{"compound": "interface between Ru (0001) and rutile-type GeO2 (110)", "method": "r²SCAN+rVV10 with HSE06 band edges", "Ec − EF at the interface [eV]": 1.17}
{"compound": "TiTe2/1L MoSe2", "method": "r²SCAN+rVV10 with HSE06 band edges", "remark": "this method failed a lab check: a barrier's change between two contacts, against spectra", "Ec − EF at the interface [eV]": 1.14, "EF − Ev at the interface [eV]": 0.663}
{"compound": "cubic MgCu2 (100) on top of cubic ZnS (110)", "method": "r²SCAN+rVV10 with HSE06 band edges", "remark": "this method failed a lab check: a barrier's change between two metals on one substrate", "Ec − EF at the interface [eV]": 1.22, "EF − Ev at the interface [eV]": 2.18}
{"compound": "hexagonal Ta2AlC (0001) on top of cubic Ge (110), fit 2", "method": "r²SCAN+rVV10 with HSE06 band edges", "remark": "this method failed a lab check: a barrier's change between two metals on one substrate", "Ec − EF at the interface [eV]": 0.400, "EF − Ev at the interface [eV]": 0.271}
{"compound": "I4/mmm In(110) on F-43m SiGe(110), fit 2", "method": "r²SCAN+rVV10 with HSE06 band edges", "remark": "this method failed a lab check: a barrier's change between two metals on one substrate", "Ec − EF at the interface [eV]": 0.831, "EF − Ev at the interface [eV]": 0.177}
{"compound": "Mg/Si (110) interface", "method": "r²SCAN with HSE06 band edges", "Ec − EF at the interface [eV]": 0.481, "EF − Ev at the interface [eV]": 0.638, "lab value": "Mg on Si: Schottky barrier for electrons 0.6 eV (300 K, n-type; average where reported values spread), Schottky barrier for holes 0.56 eV (single crystal, (111) face, p-type, C-V)"}
{"compound": "cubic Au (110) on top of cubic Cs2ZrCl6 (110), fit 2", "method": "r²SCAN+rVV10 with HSE06 band edges", "remark": "this method failed a lab check: a barrier's change between two metals on one substrate", "Ec − EF at the interface [eV]": 1.05, "EF − Ev at the interface [eV]": 3.88}
{"compound": "Pt (111)/1L PtTe2", "method": "r²SCAN+rVV10 with HSE06 band edges", "remark": "this method failed a lab check: a barrier's change between two contacts, against spectra", "Ec − EF at the interface [eV]": 0.994, "EF − Ev at the interface [eV]": -0.343}
{"compound": "interface between TiN (001) and Sr-terminated SrZrO3 (010)", "method": "r²SCAN+rVV10 with HSE06 band edges", "Ec − EF at the interface [eV]": 0.574}
{"compound": "cubic Au (111) on top of rhombohedral CuInO2 (01-12)", "method": "r²SCAN+rVV10 with HSE06 band edges", "remark": "this method failed a lab check: a barrier's change between two metals on one substrate", "Ec − EF at the interface [eV]": 0.689, "EF − Ev at the interface [eV]": 0.998}
{"compound": "trigonal Ti2O (10-10) on top of tetragonal SnO2 (101)", "method": "r²SCAN+rVV10 with HSE06 band edges", "remark": "this method failed a lab check: a barrier's change between two metals on one substrate", "Ec − EF at the interface [eV]": -0.550, "EF − Ev at the interface [eV]": 3.40}
{"compound": "tetragonal La2BiO2 (101) on top of hexagonal Li3N (11-20)", "method": "r²SCAN+rVV10 with HSE06 band edges", "remark": "this method failed a lab check: a barrier's change between two metals on one substrate", "Ec − EF at the interface [eV]": 0.486, "EF − Ev at the interface [eV]": 1.52}